## aqueous-phase Si–H bond breaking induced by HF2⁻ in the Si(GeH3)3–H cluster representing SiGe, 3 further explicit waters, etchant at 1 mol/L, associative path
r2SCAN-D4/SMD//B3LYP-D4 results
remark: this method missed its lab check
ΔG of the reactant complex vs. separated reactants (25 °C): 28.2 kJ/mol
free energy of activation from the separated reactants to the first transition state at 25 °C (Si–F bond formation with 2 hydrogen transfers): 65.2 kJ/mol
G_rel of the intermediate (adduct, 25 °C, separated reactants as reference): 57.0 kJ/mol
Gibbs energy change from the separated reactants to transition state 2 (Si–H bond scission accompanied by hydrogen transfer) at 25 °C: 80.1 kJ/mol
relative Gibbs energy of the post-reaction complex (25 °C, separated reactants as zero): -29.1 kJ/mol

## Si–Si oxidation by HO2⁻(aq) in silicon modeled as the Si(SiH3)(OH)2-SiH3 cluster, 3 further explicit waters, etchant at 1 mol/L, multistep oxidation
PBE0-D3(BJ)/SMD//B3LYP-D4 results
remark: this method missed its lab check
ΔG of the reactant complex vs. separated reactants (25 °C): -20.0 kJ/mol
G_rel of the 1st TS (forming Si–O bond, 25 °C, zero at separated reactants): 19.5 kJ/mol
G_rel of the intermediate (adduct, 25 °C, separated reactants as reference): 5.2 kJ/mol
ΔG(TS2) vs. separated reactants (Si–O forming, Si–Si and O–O breaking, 3 H transfers, 25 °C): 7.5 kJ/mol
relative Gibbs energy of the post-reaction complex (25 °C, separated reactants as zero): -540.9 kJ/mol

## aqueous cleavage of the Al-O bond of Al(OH)2(H2O)-OSi(OH)3 (a cluster model of a silicate of Al) by acid hydrolysis with H3O⁺, 3 further explicit waters, etchant at 1 mol/L, hydrolysis
PBE0-D3(BJ)/SMD//B3LYP-D4 results
remark: this method missed its lab check; includes the metal's uptake of water; the metal may hold too few waters; forms with a further bridge, which can be much lower, were left out
ΔG of the reactant complex vs. separated reactants (25 °C): -16.4 kJ/mol
ΔG(separated reactants → TS) at 25 °C for Al–O rupture: 19.7 kJ/mol
relative Gibbs energy of the post-reaction complex (25 °C, separated reactants as zero): -1.6 kJ/mol

## aqueous-phase Si–H bond breaking induced by the HF2⁻ ion in the Si native-oxide model cluster Si(OSiH3)(SiH3)2–H, 3 further explicit waters, etchant at 1 mol/L, associative path
PBE0-D3(BJ)/SMD//B3LYP-D4 results
remark: this method missed its lab check
ΔG of the reactant complex vs. separated reactants (25 °C): 34.7 kJ/mol
G_rel of the intermediate (adduct, 25 °C, separated reactants as reference): 38.4 kJ/mol
Gibbs energy of the second transition state relative to the separated reactants (Si-F forms, Si-H breaks and H transfer, 25 °C): 67.7 kJ/mol
relative Gibbs energy of the post-reaction complex (25 °C, separated reactants as zero): -51.4 kJ/mol

## the aqueous cleavage of the Si-N bond of Si(NH2)3-N(SiH3)2 (a cluster model of silicon nitride) by HF with H3PO4, 3 further explicit waters, etchant at 1 mol/L, its parts already together, associative path
PBE0-D3(BJ)/SMD//B3LYP-D4 results
remark: this method missed its lab check
ΔG of the reactant complex vs. separated reactants (25 °C): -13.2 kJ/mol
G_rel of the 1st TS (forming Si–F bond, 25 °C, zero at separated reactants): 3.3 kJ/mol
relative free energy ΔG of the adduct IM1 at 25 °C (separated reactants taken as zero): -56.9 kJ/mol
Gibbs free energy of the second intermediate (adduct) relative to the separated reactants at 25 °C: -73.9 kJ/mol
free-energy change from the separated reactants to the third transition state at 25 °C (formation of the Si-O bond and transfer of 2 H): -30.1 kJ/mol
G_rel of the 3rd intermediate (adduct, T = 25 °C, zero at isolated reactants): -129.8 kJ/mol

## H3PO4-promoted aqueous hydrolysis of the Si-Si bond of SiH2(SiH3)-SiH3 (Si cluster model), 3 further explicit waters, etchant at 1 mol/L, direct path with no adduct
ωB97M-V/SMD//B3LYP-D4 results
remark: this method missed its lab check
ΔG of the reactant complex vs. separated reactants (25 °C): 25.7 kJ/mol
free-energy barrier from the separated reactants for Si–O bond formation and Si–Si bond cleavage with 3 hydrogen transfers at 25 °C: 143.0 kJ/mol
relative Gibbs energy of the post-reaction complex (25 °C, separated reactants as zero): -32.5 kJ/mol

## Si–Si bond cleavage by water in the Si cluster model SiH2(OH)-SiH(SiH3)2 in the aqueous phase, 3 further explicit waters, in pure water, direct path with no adduct
ωB97M-V/C-PCM//B3LYP-D4 results
remark: this method missed its lab check
ΔG of the reactant complex vs. separated reactants (25 °C): 15.7 kJ/mol
G_TS1 − ΣG(isolated reactants) at 25 °C (forming Si–O and breaking Si–Si with H transfer): 91.3 kJ/mol
Gibbs free energy change from the separated reactants to the bond-cleaved intermediate bearing a new group on the central atom at 25 °C: 65.3 kJ/mol
Gibbs energy ΔG of transition state 2 (transfer of hydrogen) relative to the infinitely separated reactants at 25 °C: 64.5 kJ/mol
relative Gibbs energy of the post-reaction complex (25 °C, separated reactants as zero): -79.2 kJ/mol

## wet-etch step in which aqueous F⁻ breaks the Ge-Si bond of the SiGe cluster model GeH(SiH3)(OH)-SiH3, 3 further explicit waters, etchant at 1 mol/L, direct path with no adduct
PBE0-D3(BJ)/SMD//B3LYP-D4 results
remark: this method missed its lab check
ΔG of the reactant complex vs. separated reactants (25 °C): 22.4 kJ/mol
Gibbs free energy change from the separated reactants to the bond-cleaved intermediate bearing a new group on the central atom at 25 °C: 132.6 kJ/mol
Gibbs energy ΔG of transition state 2 (transfer of hydrogen) relative to the infinitely separated reactants at 25 °C: 135.1 kJ/mol
relative Gibbs energy of the post-reaction complex (25 °C, separated reactants as zero): 47.4 kJ/mol

## the aqueous oxidation of the Si-Si bond of SiH2(OH)-Si(SiH3)3 (a cluster model of silicon) by peracetic acid, 3 further explicit waters, etchant at 1 mol/L, multistep oxidation
ωB97M-V/C-PCM//B3LYP-D4 results
remark: this method missed its lab check
ΔG of the reactant complex vs. separated reactants (25 °C): 31.8 kJ/mol
G_rel of the intermediate (adduct, 25 °C, separated reactants as reference): 76.7 kJ/mol
free energy of the second transition state (formation of the Si-O bond with cleavage of the Si-Si and O-O bonds) with respect to the isolated reactants at 25 °C: 88.3 kJ/mol
relative Gibbs energy of the post-reaction complex (25 °C, separated reactants as zero): -482.6 kJ/mol

## Si–Ge bond oxidation by aqueous H2O2/HCl in the Si(GeH3)(OH)2-GeH3 cluster model of SiGe, 3 further explicit waters, etchant at 1 mol/L, its parts already together, multistep oxidation
LC-ωPBE-D3(BJ)/SMD//B3LYP-D4 results
remark: this method missed its lab check
ΔG of the reactant complex vs. separated reactants (25 °C): 9.4 kJ/mol
free energy of TS1 (Si–O formation with H transfer) relative to the isolated reactants at 25 °C: 58.0 kJ/mol
G_rel of the intermediate (adduct, 25 °C, separated reactants as reference): 52.9 kJ/mol
TS2 free energy at 25 °C referenced to infinitely separated reactants (Ge-O bond making, Si-Ge and O-O bond breaking, H transfer): 109.9 kJ/mol
relative Gibbs energy of the post-reaction complex (25 °C, separated reactants as zero): -465.4 kJ/mol

## aqueous cleavage of the Ge-O bond of GeH2(GeH3)-OH (a cluster model of germanium) by F⁻, 3 further explicit waters, etchant at 1 mol/L, associative path
r2SCAN-D4/SMD//B3LYP-D4 results
remark: this method missed its lab check
ΔG of the reactant complex vs. separated reactants (25 °C): 23.0 kJ/mol
G_rel of the intermediate (adduct, 25 °C, separated reactants as reference): 43.3 kJ/mol
relative Gibbs energy of the post-reaction complex (25 °C, separated reactants as zero): 34.1 kJ/mol

## rupture of the Si–N linkage upon OH⁻ attack on Si(OH)3–NHSiH3 (a molecular model of silicon nitride) in aqueous media, 3 further explicit waters, etchant at 1 mol/L, associative path
DLPNO-CCSD(T)/CBS//B3LYP-D4 plus ωB97M-V/SMD solvation results
remark: this method missed its lab check
ΔG of the reactant complex vs. separated reactants (25 °C): -10.1 kJ/mol
G_rel of the 1st TS (forming Si–O bond, 25 °C, zero at separated reactants): 40.7 kJ/mol
relative free energy ΔG of the adduct IM1 at 25 °C (separated reactants taken as zero): 11.1 kJ/mol
Gibbs energy ΔG of transition state 2 (transfer of hydrogen) relative to the infinitely separated reactants at 25 °C: 50.0 kJ/mol
Gibbs free energy of the second intermediate (adduct) relative to the separated reactants at 25 °C: 35.8 kJ/mol
Gibbs free energy change from the isolated reactants to transition state 3 (silicon–nitrogen bond scission) at 25 °C: 39.3 kJ/mol

## Si-Si bond-breaking attack of HF2⁻(aq) on the SiH2(OH)-SiH3 cluster model of silicon, 3 further explicit waters, etchant at 1 mol/L, associative path
DLPNO-CCSD(T)/CBS//B3LYP-D4 plus ωB97M-V/SMD solvation results
remark: this method missed its lab check
ΔG of the reactant complex vs. separated reactants (25 °C): 21.4 kJ/mol
G_rel of the 1st TS (forming Si–F bond, 25 °C, zero at separated reactants): 58.3 kJ/mol
relative free energy ΔG of the adduct IM1 at 25 °C (separated reactants taken as zero): 37.2 kJ/mol
Gibbs free energy of TS2 (Si–Si bond cleavage) relative to the separated reactants at 25 °C: 70.6 kJ/mol
G_rel of intermediate 2 after bond scission and attachment of a new group to the center (25 °C, reference: separated reactants): 60.8 kJ/mol
Gibbs free energy change at 25 °C from the isolated reactants to the third transition state (transfer of hydrogen): 64.3 kJ/mol

## Si–O bond cleavage in Si(OH)2F-OSi(OH)3 (a cluster model of SiO2) by OH⁻ in aqueous solution, 1 further explicit water, etchant at 1 mol/L, associative path
r2SCAN-D4/SMD//B3LYP-D4 results
remark: this method missed its lab check; with so few waters the separated reactants lie too high, so the etchant seems too reactive
ΔG of the reactant complex vs. separated reactants (25 °C): -69.8 kJ/mol
free energy of TS1 (Si–O formation with H transfer) relative to the isolated reactants at 25 °C: -25.9 kJ/mol
G_rel of the intermediate (adduct, 25 °C, separated reactants as reference): -62.7 kJ/mol
free energy of the second transition state (Si–O bond breaking) relative to the isolated reactants at 25 °C: -27.3 kJ/mol
relative Gibbs energy of the post-reaction complex (25 °C, separated reactants as zero): -55.8 kJ/mol

## Si–C cleavage reaction of Si(OH)3-CH(SiH3)2 (a cluster modeling SiC or SiCO) with HF in water, 3 further explicit waters, etchant at 1 mol/L, associative path
ωB97M-V/SMD//B3LYP-D4 results
remark: this method missed its lab check
ΔG of the reactant complex vs. separated reactants (25 °C): 18.4 kJ/mol
G_rel of the 1st TS (forming Si–F bond, 25 °C, zero at separated reactants): 57.5 kJ/mol
G_rel of the intermediate (adduct, 25 °C, separated reactants as reference): 53.4 kJ/mol
Gibbs free energy of TS2 (Si–C bond cleavage with 2 H transfers) relative to the separated reactants at 25 °C: 134.8 kJ/mol
relative Gibbs energy of the post-reaction complex (25 °C, separated reactants as zero): -78.7 kJ/mol

## aqueous oxidation of the Ge-Si bond of Ge(SiH3)(OH)2-SiH3 (a cluster model of SiGe) by peracetic acid with HF, 3 further explicit waters, etchant at 1 mol/L, its parts already together, multistep oxidation
ωB97M-V/SMD//B3LYP-D4 results
remark: this method missed its lab check
ΔG of the reactant complex vs. separated reactants (25 °C): 20.3 kJ/mol
G_rel of the 1st TS (forming Si–O bond, 25 °C, zero at separated reactants): 78.8 kJ/mol
Gibbs energy of the uncleaved intermediate referenced to infinitely separated reactants at 25 °C: 67.8 kJ/mol
Gibbs energy of the second transition state relative to the separated reactants (Ge-O forms, Ge-Si breaks, O-O breaks and H transfer, 25 °C): 73.4 kJ/mol
relative Gibbs energy of the post-reaction complex (25 °C, separated reactants as zero): -448.1 kJ/mol

## aqueous-phase reaction in which the HO2⁻ anion oxidizes the Si-H bond of a SiH(SiH3)2-H cluster used to model silicon, no further explicit waters, etchant at 1 mol/L
DLPNO-CCSD(T)/CBS//B3LYP-D4 plus ωB97M-V/SMD solvation results
remark: this method missed its lab check; with so few waters the separated reactants lie too high, so the etchant seems too reactive
ΔG of the reactant complex vs. separated reactants (25 °C): 24.8 kJ/mol
relative Gibbs energy of the post-reaction complex (25 °C, separated reactants as zero): -436.7 kJ/mol

## HCl attack on an In(OH)F(H2O)-NHIn(OH)2(H2O) cluster representing InN with In–N bond rupture in aqueous medium, 3 further explicit waters, etchant at 1 mol/L, its parts already together, a path on which the metal first binds the new group
r2SCAN-D4/SMD//B3LYP-D4 results
remark: this method missed its lab check; includes the metal's uptake of water; the metal may hold too few waters; forms with a further bridge, which can be much lower, were left out
ΔG of the reactant complex vs. separated reactants (25 °C): -84.0 kJ/mol
G_rel of the 1st TS (forming In–Cl bond, 25 °C, zero at separated reactants): -49.9 kJ/mol
ΔG(separated reactants → intermediate) at 25 °C, with the bond still intact and a new ligand other than water on the metal: -102.0 kJ/mol
free energy of the second transition state (In–N bond breaking) relative to the isolated reactants at 25 °C: -33.5 kJ/mol
relative Gibbs energy of the post-reaction complex (25 °C, separated reactants as zero): -88.3 kJ/mol

## the aqueous cleavage of the Si-N bond of Si(OH)3-NHSiF3 (a cluster model of silicon nitride) by F⁻, 3 further explicit waters, etchant at 1 mol/L, associative path
PBE0-D3(BJ)/SMD//B3LYP-D4 results
remark: this method missed its lab check
ΔG of the reactant complex vs. separated reactants (25 °C): 2.0 kJ/mol
G_rel of the 1st TS (forming Si–F bond, 25 °C, zero at separated reactants): 70.0 kJ/mol
G_rel of the intermediate (adduct, 25 °C, separated reactants as reference): 15.5 kJ/mol
free energy of the second transition state (Si–N bond breaking) relative to the isolated reactants at 25 °C: 69.7 kJ/mol
relative Gibbs energy of the post-reaction complex (25 °C, separated reactants as zero): 0.3 kJ/mol

## water-induced In–As bond scission in aqueous In(OH)2(H2O)-AsH2 (a molecular model of InAs), 3 further explicit waters, in pure water, hydrolysis
DLPNO-CCSD(T)/CBS//B3LYP-D4 plus ωB97M-V/SMD solvation results
remark: this method missed its lab check; includes the metal's uptake of water; the metal may hold too few waters
ΔG of the reactant complex vs. separated reactants (25 °C): 5.0 kJ/mol
G(TS1) − G(separated reactants) for H transfer at 25 °C: 107.7 kJ/mol
G(intermediate) − G(separated reactants) at 25 °C (bond intact, no new metal-bound group other than water): 46.1 kJ/mol
free energy of the second transition state (In–As bond breaking) relative to the isolated reactants at 25 °C: 60.6 kJ/mol
relative Gibbs energy of the post-reaction complex (25 °C, separated reactants as zero): 50.9 kJ/mol

## aqueous cleavage of the Si-O bond of Si(OSiH3)2(OH)-OSiH3 (a cluster model of SiO2) by water (helped by NH4⁺), 3 further explicit waters, etchant at 1 mol/L, associative path
ωB97M-V/C-PCM//B3LYP-D4 results
remark: this method missed its lab check
ΔG of the reactant complex vs. separated reactants (25 °C): 27.5 kJ/mol
relative free energy ΔG of the adduct IM1 at 25 °C (separated reactants taken as zero): 100.5 kJ/mol
Gibbs free energy of the second intermediate (adduct) relative to the separated reactants at 25 °C: 82.6 kJ/mol
relative Gibbs energy of the post-reaction complex (25 °C, separated reactants as zero): 38.6 kJ/mol

## aqueous cleavage of the Si-O bond of Si(CH=CH2)(OH)2-OSiH3 (a cluster model of a low-k film or a silane's monolayer) by water, 3 further explicit waters, in pure water, associative path
LC-ωPBE-D3(BJ)/SMD//B3LYP-D4 results
remark: this method missed its lab check
ΔG of the reactant complex vs. separated reactants (25 °C): 12.4 kJ/mol
G_rel of the intermediate (adduct, 25 °C, separated reactants as reference): 99.4 kJ/mol
relative Gibbs energy of the post-reaction complex (25 °C, separated reactants as zero): 25.8 kJ/mol

## rupture of the silicon–carbon bond of the low-k organosilicate model compound SiF3-CH3 by the combined action of HF and H3O⁺ in an aqueous medium, 3 further explicit waters, etchant at 1 mol/L, its parts already together, associative path
ωB97M-V/SMD//B3LYP-D4 results
remark: this method missed its lab check
ΔG of the reactant complex vs. separated reactants (25 °C): 32.8 kJ/mol
G_rel of the 1st TS (forming Si–F bond, 25 °C, zero at separated reactants): 51.2 kJ/mol
G_rel of the intermediate (adduct, 25 °C, separated reactants as reference): 44.5 kJ/mol
Gibbs energy of the second transition state relative to the separated reactants (Si-O forms, Si-C breaks and H transfer, 25 °C): 151.5 kJ/mol
relative Gibbs energy of the post-reaction complex (25 °C, separated reactants as zero): -46.5 kJ/mol

## the aqueous cleavage of the In-O bond of In(OH)2(H2O)-OGa(OH)2(H2O) (a cluster model of an oxide of In, Ga, Zn or Sn, such as IGZO or ITO) by HF with H3O⁺, 3 further explicit waters, etchant at 1 mol/L, its parts already together, a path on which the metal first binds the new group
ωB97M-V/SMD//B3LYP-D4 results
remark: this method missed its lab check; includes the metal's uptake of water; the metal may hold too few waters; forms with a further bridge, which can be much lower, were left out
ΔG of the reactant complex vs. separated reactants (25 °C): -117.1 kJ/mol
G_rel of the 1st TS (forming In–F bond, 25 °C, zero at separated reactants): -87.3 kJ/mol
ΔG(separated reactants → intermediate) at 25 °C, with the bond still intact and a new ligand other than water on the metal: -130.6 kJ/mol
free energy of the second transition state (In–O bond breaking) relative to the isolated reactants at 25 °C: -74.1 kJ/mol
relative Gibbs energy of the post-reaction complex (25 °C, separated reactants as zero): -118.2 kJ/mol